Simulation summary

1. SiH$_4$(ads) on Mo$_3$Si(110) (Si-term., 3.7 N(CH$_3$)$_2$/nm² preadsorbed), 1.35 nm² cell: optB88-vdW//rev-vdW-DF2 (remark: the same calculation in rev-vdW-DF2 missed its lab check on clean surfaces; the search may have missed a lower arrangement of the layer) adsorption energy (negative if bound) -0.97 eV, change in adsorption energy from the clean surface (positive if weaker) 0.29 eV
2. Si (Fd$\bar{3}$m), substitutional Cu on the Si site at the interstitial-type Frank partial dislocation, Burgers vector 1/3⟨111⟩, line along ⟨110⟩, fault plane (111), core structure: 5/7 ring, with every atom fourfold, one defect per 15.4 Å of line: dielectric-dependent r²SCAN hybrid on r²SCAN geometries (remark: the same calculation in r2SCAN missed its lab check) binding energy to the dislocation (positive if they attract, charge -1) 2.24 eV
3. B-La codoped zincblende AlN with 4.17% and 4.17% of the cations replaced, respectively, stress-free, one quasi-random Al44B2La2N48 cell: HSE06 on r²SCAN+rVV10 geometries (remark: not checked against measurements) highest filled level relative to the wurtzite phase's (aligned at the anions) 0.09 eV, lowest empty level relative to the wurtzite phase's (aligned at the anions) -0.75 eV
4. gold interstitial in amorphous HfO$_2$, charge +1, Fermi level at mid-gap, mean over cells' lowest sites: r2SCAN (remark: not checked against measurements; a learned potential made the glass) solution energy (against bulk Au) 2.05 eV, solution energy (against a free Au atom) -1.38 eV
5. surface reaction SiCl$_4$* ⟶ SiCl$_3$* + Cl* over Si-terminated MnP-type RhSi (011) (b < a < c) bearing 12.6 Si per nm² of precoverage, 1.58 nm² cell: RPBE//rev-vdW-DF2 (remark: the search may have missed a lower arrangement of the layer; the saddle is mainly another motion than the bond's breaking; it binds differently on the clean surface) energy of the transition state less that on the clean surface, both relative to the gas -0.32 eV
6. Cd–Te bond scission in Cd(OH)(H$_2$O)$_2$-TeH, a molecular model of CdTe, via acidic hydrolysis with H$_3$O⁺ in water, 3 further explicit waters, etchant at 1 mol/L, hydrolysis: PBE0-D3(BJ)/SMD//B3LYP-D4 (remark: this method missed its lab check; the change with temperature is unreliable; the metal has fewer neighbors than in many solids, so may react far more easily than its film; the metal may hold too few waters; ωB97M-V's barriers on metals are below measured ones) log10 of the Eyring rate per bond in s⁻¹ (80 °C, 1 mol/L of etchant) 3.6, log10 of the Eyring rate per bond in s⁻¹ (160 °C, 1 mol/L of etchant) 5.8
7. TeO$_2$ (amorphous), reaction Te-O + HF → Te-F + H-O of one molecule with one Te-O bond, at one 1.99 Å bond picked as typical, with the attacked Te bonded to 4 O, and the leaving O to 2 Te at an angle of 126° to the bond: r²SCAN+rVV10 (remark: this method missed its lab check on reaction energies; a learned potential made the glass; other bonds change too; the molecule splits at another bond first; the attacked bond doesn't fully break) free energy of reaction (each gas at 1 bar, 25 °C) 0.95 eV, free energy of reaction (each gas at 1 bar, 400 °C) 1.47 eV, free energy of reaction (each gas at 1 bar, 900 °C) 2.15 eV
8. In2O3 (Ia-3), bixbyite-type structure, in shear on (011) along [1-11], other stresses relaxed: HSE06 on r²SCAN geometries (remark: the same calculation in r2SCAN missed its lab check; earlier instabilities weren't tested) ideal shear strength (estimated at r2SCAN's peak strain) 12.5 GPa